| Compound | System | Functional | Remark | Initial-state In 1s core-level shift (CLS) from the mean In binding energy in the defect-free film [eV] | Initial-state In 1s core-level binding energy shift relative to the same atom in the defect-free structure [eV] |
|---|---|---|---|---|---|
| amorphous InGaZnO4 | In atom (bonded to 6 O and 1 H; to 6 O without the defect; 2.25 Å from the defect) at an O vacancy holding one H (charge +1; as H on metal; the missing O was bonded to 1 In, 1 Ga and 2 Zn; nearest metals Ga at 2.0 Å, Zn at 2.2 Å, Zn at 2.4 Å, In at 3.0 Å and Ga at 3.1 Å) | r²SCAN | not checked against measurements; a learned potential made the glass; without the cell's charged background, about 0.2 eV higher per unit of positive charge; with the core hole its sign may differ | 0.23 | 0.20 |
| amorphous In-Zn oxide (In:Zn = 5:1) | In atom (bonded to 4 O; 3.72 Å from the defect) at an O vacancy (charge 0; the missing O was bonded to 3 In; nearest metals In at 1.9 Å, In at 2.5 Å, In at 2.5 Å, In at 3.1 Å and In at 3.3 Å) | r²SCAN | not checked against measurements; a learned potential made the glass; it may ionize in a larger cell; with the core hole its sign may differ | -0.39 | -0.22 |